DFT results

[r²SCAN+rVV10] RhBiSr2O5 in Pnma, #62: calculated band gap = 0.00 eV
[hybrid DFT (HSE06)] Ir5PuLa12O36 in P-1, #2: calculated band gap = 1.17 eV
[HSE06+D3] InNHF in P2_1, #4: calculated band gap = 2.76 eV
[hybrid DFT (HSE06)] ZrCuCsTe3 in Cmcm, #63: calculated band gap = 0.19 eV
[hybrid DFT (HSE06)] W2La2O9 in P-1, #2: calculated band gap = 4.63 eV
[DFT (r2SCAN)] Cu2Pt5Si in Pbam, #55: calculated band gap = 0.00 eV
[DD-r²SCANH with spin-orbit coupling] Bi3LuO6 in R-3, #148: calculated band gap = 3.71 eV
[hybrid DFT (HSE06)] ordered Mg0.8Zn0.2S in I4/m, #87: calculated band gap = 2.93 eV